Computed values

| formula | symmetry | system | method | remark | result | measured |
|---|---|---|---|---|---|---|
| conversion of adsorbed CoCl2 and adsorbed SiCl3 into adsorbed CoCl and adsorbed SiCl4 on Si-terminated CoSi2(111) | - | - | r2SCAN+rVV10//rev-vdW-DF2 | this method puts whole depositions too far uphill | reaction energy with each species adsorbed separately 0.96 eV | - |
| the reaction cyclo[CH2CH2CH2CH2CH]* → cyclo[CH2CH2CH2CHCH]* + H* on Ru(10-11) | - | - | harmonic transition-state theory on r2SCAN+rVV10//rev-vdW-DF2 | the same calculation in rev-vdW-DF2 missed its lab check on barriers | decadic logarithm of the forward rate coefficient in s⁻¹ at 200 °C 12.5; decadic logarithm of the forward rate coefficient in s⁻¹ at 300 °C 12.7; decadic logarithm of the forward rate coefficient in s⁻¹ at 400 °C 12.8; log10 of the reverse rate constant in s⁻¹ at 300 °C, per site at unit coverages 6.0 | - |
| HfF4(100) | - | reaction HfI* + F* + SiI4(g) → HfI2* + SiFI3(g) at a top Hf atom (originally bonded to 6 F), surface area of 1.52 nm² per cell | rev-vdW-DF2//r2SCAN+rVV10 | not checked against measurements; a state may be metastable | ΔE_rxn for the ligand-uptake step 0.09 eV | - |
| the reaction MoO2Br2* → MoOBr2* + O* on Mo/N-terminated β-Mo2N(001) | - | - | RPBE//rev-vdW-DF2 | this method puts whole depositions too far uphill | reaction energy with each species adsorbed separately 1.35 eV | - |
| metallic rhodium (Rh) | Fm-3m | Cu diffusion by exchange with a vacancy, substitutional on the Rh site, paired with V_Rh | PBEsol on r2SCAN geometries | the same calculation in r2SCAN missed its lab check on differences between solutes | Q with thermal equilibrium vacancies 3.95 eV; diffusion activation energy at constant vacancy concentration 1.79 eV | - |
| reaction [Al(N(CH3)2)3]2(g) + 1/2 [RhCl3]2(g) → RhAl(s) + AlCl3(g) + 6 CH3NCH2(g) + 3 H2(g) | - | - | ωB97M-V with measured sublimation enthalpies and rev-vdW-DF2's formation energy of the solid | this method missed its lab check | heat of reaction at 298 K (ΔH) 2.75 eV | - |
| Si(OEt)4 adsorbed on amorphous SiO2 with 4.1 Si-CH3 per nm² | - | coverage 0.69 per nm², intact | r2SCAN+rVV10 | one small patch, and a learned potential made the glass | E_def,surf 0.05 eV; energy cost of distorting the adsorbate from its free geometry to its adsorbed geometry 0.03 eV; interaction term of the adsorption energy, with adsorbate and surface in their deformed geometries -0.85 eV; change in nonlocal dispersion energy on adsorption -0.58 eV | - |
| gaseous BHI2 | - | name: diiodoborane | r2SCAN-D4//ωB97X-D3(BJ) | this method's mean absolute error is over its lab check's limit | vertical IP 9.23 eV | - |
| gas-phase protolysis Ru(C2H5)Cp(CO)2 + HCl → Ru(C2H5)Cl(CO)2 + CpH | - | - | ωB97M-V//ωB97X-D3(BJ) (ωB97X-V for some structures) | this method missed its lab check on activation energies; part of the path wasn't followed, so the barrier may be higher; a lower saddle may exist | 298 K activation enthalpy for the singlet channel measured from the separated-reactant asymptote 132.6 kJ mol⁻¹ | - |
| gaseous As(vinyl)2 | - | name: divinylarsenic | binary-encounter-Bethe (BEB) theory on Hartree-Fock orbitals with an ωB97M-V threshold | not checked against measurements | total ionisation cross section σ_ion for 8 eV electrons 0.107 Å²; total ionisation cross section σ_ion for 10 eV electrons 0.470 Å²; total ionisation cross section σ_ion for 12 eV electrons 1.25 Å²; total ionisation cross section σ_ion for 15 eV electrons 2.97 Å²; total ionisation cross section σ_ion for 20 eV electrons 5.83 Å²; total ionisation cross section σ_ion for 30 eV electrons 9.93 Å² | - |
| reduced-density amorphous InGaZnO4 (ρ = 4.75 g cm⁻³) | - | O atom (bonded to 2 Ga and 1 Zn; 3.07 Å from the defect) at interstitial H (charge -1; as a hydroxyl; nearest metals Ga at 2.4 Å, Ga at 2.5 Å, Zn at 2.5 Å, Zn at 3.2 Å and In at 3.4 Å) | r2SCAN meta-GGA | not checked against measurements; a learned potential made the glass; metals trap two of the electrons, and in HSE06 such forms are almost never as stable as charge +1; includes a lasting rearrangement of the glass; without the cell's charged background, about 0.2 eV higher per unit of positive charge; with the core hole its sign may differ | O 1s binding energy shift in the initial-state approximation, relative to the O mean in the pristine film 0.34 eV; initial-state O 1s core-level shift (CLS) from the same atom's binding energy in the pristine structure 0.14 eV | - |
| Zr–N bond scission in Zr(OH)3-NHZr(OH)3 (oxidized Zr nitride surface cluster) by aqueous H2O2 with retention of the O–O bond | - | 3 added explicit waters, c(etchant) = 1 mol/L, via initial addition of the new group to the metal | PBE0-D3(BJ)/SMD//B3LYP-D4 | this method missed its lab check; the metal has fewer neighbors than in many solids, so may react far more easily than its film; the metal may hold too few waters; ωB97M-V's barriers on metals are below measured ones; forms with a further bridge, which can be much lower, were left out | overall free-energy barrier ΔG‡ (25 °C, largest climb from the reactants or any earlier minimum) 47.3 kJ mol⁻¹; common logarithm of the transition-state theory (TST) rate per bond per second in 1 molar etchant at 25 °C 4.5 | - |
| the reaction MoO2(C2H5)Cl* → MoO2Cl* + C2H5* on Mo(110) | - | - | rev-vdW-DF2 | the barrier may be too low, as DFT didn't follow the whole path; an earlier saddle may be higher | TS Mo···C distance (bond cleavage) 3.25 Å; magnitude of the TS imaginary frequency with the slab atoms held fixed 26 cm⁻¹; q_ads(TS), net Bader charge -2.42 e; change in forward activation energy on including zero-point energy -0.02 eV | - |
| aqueous [SbF2(OH)(H2O)2] | - | distorted square pyramidal, singlet | B3LYP-D4/C-PCM with no outer waters | - | shortest bonded Sb–F distance 2.014 Å; largest antimony–fluorine bond distance 2.025 Å; Sb–OH bond length 2.005 Å; length of the shortest Sb–OH₂ bond 2.660 Å; maximum Sb–O distance to coordinated water 2.699 Å | - |
| amorphous Al2O3 surface with an OH density of 7.2 nm⁻² | - | reaction Mo(CO)6 → Mo(CO)5* + CO at a full inhibitor layer of benzenethiol (bound by PhSH + OH* → C6H5S* + H2O; 2.7 per nm²), less one molecule per cell,, A = 1.11 nm² per cell | optB88-vdW//r2SCAN+rVV10 | not checked against measurements; one patch of a glass that a learned potential made; the slab has a lower form | ΔETS (vs. separated reactants) 0.68 eV; activation barrier from the adsorbed state 1.50 eV; final-state energy with products adsorbed, relative to reactants at infinite separation 0.37 eV; reaction energy between isolated reactants and isolated products 0.47 eV | - |
| e + RuF(NH2) → NH2 + RuF+ + 2e (dissociative ionization, gas phase) | - | - | r2SCAN-D4//ωB97X-D3(BJ) | not checked against measurements | 0 K thermochemical threshold energy 11.63 eV | - |
| gas-phase dissociative electron attachment e⁻ + Zr(MeCp)Me → ZrMe + MeCp⁻ | - | - | r2SCAN-D4//ωB97X-D3(BJ) | not checked against measurements; a ground state's spin is unsure | 0 K thermochemical threshold energy 2.90 eV | - |
| H-Si(111) surface with each top Si atom singly terminated | - | etch step (*Si)SiI3 + HCl(g) → *SiH + SiI3Cl(g) (HCl breaking the last Si-Si back bond), simulation cell of 1.15 nm² | HSE06-D3(BJ)//r2SCAN+rVV10 with a ωB97M-V cluster correction | r2SCAN+rVV10 missed its lab check on barriers; a lower path may exist | activation energy from the adsorbed state 2.64 eV; transition state energy ETS referenced to the free reactants 2.42 eV; backward activation energy Ea,b (adsorbed products as reference) 3.14 eV; ΔE_overall (maximum of later-state minus earlier-state energy, incl. desorption) 2.64 eV | - |
| beta-trisilicon tetranitride | - | Mn atom occupying a Si lattice site, isotropic average, defect density 1e20 cm-3, -2 charge state, 5 unpaired spins, electron-phonon scattering not included | PBEsol (partly with r2SCAN force constants) + T-matrix and Boltzmann transport | the same calculation in r2SCAN missed its lab check on dopants that give free carriers; the defect's scattering is probably a little low; leaves out scattering by the defect's spin or reorientation; may not be converged in the phonon mesh; this method makes the pure crystal's conductivity far too high | κL (300 K, boundary MFP 20 nm) 15.1 W/m·K; κL (300 K, boundary MFP 100 nm) 25.6 W/m·K; κL (300 K, boundary MFP 1000 nm) 40.1 W/m·K | - |
| C6H6 adlayer on the Si-terminated Mo5Si3 (110) facet | - | in-plane cell area 1.68 nm² | rev-vdW-DF2 | not checked against measurements | average adsorption energy per adsorbate at a coverage of 0.6 nm⁻² (negative if bound) -0.50 eV; average adsorption energy per adsorbate at a coverage of 1.2 nm⁻² (negative if bound) -0.51 eV; average adsorption energy per adsorbate at a coverage of 1.8 nm⁻² (negative if bound) -0.52 eV; average adsorption energy per adsorbate at a coverage of 2.4 nm⁻² (negative if bound) -0.54 eV; average adsorption energy per adsorbate at a coverage of 3.0 nm⁻² (negative if bound) -0.54 eV; average adsorption energy per adsorbate at a coverage of 3.6 nm⁻² (negative if bound) -0.52 eV | - |
| bare Cu(111) | - | inhibitor layer of acetylacetone (enol) (bound by Hacac → C5H7O2* + ½ H2), 1.48 nm² cell | r2SCAN+rVV10 | this method missed its lab check on layers' densities and losses | reaction energy per added molecule from 0 to 0.7 per nm² -0.77 eV; reaction energy per added molecule from 0.7 to 1.3 per nm² -0.84 eV; reaction energy per added molecule from 1.3 to 2 per nm² -0.63 eV; reaction energy per added molecule from 2 to 2.7 per nm² -0.62 eV; reaction energy per added molecule from 2.7 to 3.4 per nm² -0.14 eV | - |
| a-InGaZnO (In:Ga:Zn = 5:1:3) | - | O atom (bonded to 3 In and 1 Ga; 3.70 Å from the defect) at interstitial H (charge -1; as H on metal; nearest metals In at 1.9 Å, In at 1.9 Å, In at 2.5 Å, In at 2.8 Å and Zn at 3.3 Å) | r2SCAN meta-GGA | such values missed their lab check; a learned potential made the glass; usually not the lowest form at this charge | nuclear quadrupole coupling constant C_Q of ¹⁷O 2.76 MHz; electric field gradient asymmetry parameter 0.32 | - |
| 4H-carborundum | P63mc | Ir interstitial, total spin moment of 1 μB in the 0 charge state and 0 μB in the -1 charge state | HSE06 hybrid DFT | - | (1−/0) level relative to the valence band maximum 1.98 eV; (1−/0) level's depth below the conduction band minimum 1.16 eV | - |
| gallium mononitride (GaN) | - | diffusion of the Mg_Ga-V_Ga complex, path: the lowest for long-range travel within one plane, charge -4 | DFT (PBEsol) | the pair may not be bound; a rival form or path lies close; not checked against measurements | activation volume for migration (positive when the barrier increases with pressure) -2.4 Å³; strain derivative of the migration barrier for biaxial strain in the (001) plane (tensile positive) 53 meV/%; min. dE_m/dε over orientations (uniaxial stress ∥ [100], tensile ε > 0) -49 meV/%; highest change in migration barrier per unit tensile strain over all orientations, uniaxial stress along [100] 117 meV/% | - |
| polar Pca2₁ HfO2 containing Sc on 12.5% of cation sites together with compensating O-site vacancies on 3.12% of O sites | - | film orientation (111), biaxial strain +2%, alloy model: one Hf28Sc4O62 SQS, domain state: single, tensor axes: 1 = long axis, 3 = P direction from the fluorite reference | DFT-LDA | not checked against measurements | piezoelectric modulus d33,f of a laterally clamped film along the surface normal 1.12 pm/V | - |
| MoS2 (5 ML, AbA BcB AbA CaC AcA stacking) | - | stacking order: bottom → top, anions: uppercase | DFT-LDA | not checked against measurements; the LDA lacks long-range dispersion | interlayer binding energy Eb per interface 12.66 meV/Å^2 | - |
| zinc-blende GeSi | - | Nb atom occupying a Si lattice site, ordered structure, charge state -1, 2 unpaired electrons, free-carrier scattering neglected, defect concentration 1 × 10²⁰ cm⁻³ | r2SCAN + T-matrix and Boltzmann transport | this method missed its lab check on dopants that give free carriers; leaves out scattering by the defect's spin or reorientation; the real, disordered material conducts heat much less well | mode-averaged phonon-defect scattering rate at ν = 0.5 THz 0.038 ns⁻¹; mode-averaged phonon-defect scattering rate at ν = 1 THz 0.73 ns⁻¹; mode-averaged phonon-defect scattering rate at ν = 1.5 THz 6.1 ns⁻¹; mode-averaged phonon-defect scattering rate at ν = 2 THz 150 ns⁻¹; mode-averaged phonon-defect scattering rate at ν = 3 THz 130 ns⁻¹; mode-averaged phonon-defect scattering rate at ν = 4 THz 83 ns⁻¹ | - |
| hafnium dioxide (HfO2) | Pca21 | C atom occupying an O lattice site next to a Mg atom occupying a Hf lattice site, lowest formation energy configuration for each q | HSE06 hybrid DFT | its two charges lie on unlike sites or axes; not checked against measurements | (2+/4+) level relative to the valence band maximum 2.39 eV | - |
| AlN(0001) with a mixed 3:1 NH2:NH3 termination, one group on every top Al atom | - | reaction MoO2Br2 → MoO2Br2* (in which the surface's N-H bond parts), A = 1.00 nm² per cell | rev-vdW-DF2//r2SCAN+rVV10 | r2SCAN+rVV10 missed its lab check on barriers; the polar slab has an unscreened field | ΔETS (vs. separated reactants) 0.13 eV | - |
| hydroxylated m-ZrO2(-111) with 4.5 × 10¹⁴ bridging OH/cm² | - | bis(ethylcyclopentadienyl)ruthenium adsorbed on a full inhibitor layer of butanethiol (bound by BuSH + OH* → C4H9S* + H2O; 3.0 per nm²), less one molecule per cell,, 1.33 nm² supercell, gas pressure 10 Pa | transition-state theory on rev-vdW-DF2//r2SCAN+rVV10 | not checked against measurements; with estimated vibrations | log10 θ_mol,eq (fractional, non-reactive) at 250 °C -5.9 | - |
| CrB-type VB | Cmcm | - | optB88-vdW//rev-vdW-DF2 | not checked against measurements | formation enthalpy -0.81 eV/atom | formation enthalpy = -33.1 kcal/mol (298 K) |
| AlN:Gd (16.7 cat%), layered hexagonal structure with the layers fixed flat | - | in-plane lattice fixed to that of wurtzite (0001) at 0% biaxial strain, one Al40Gd8N48 special quasirandom structure | r2SCAN+rVV10 | - | average Bader charge per Al atom 2.50 e; average Bader charge per Gd atom 1.85 e; average Bader charge per N atom -2.40 e | - |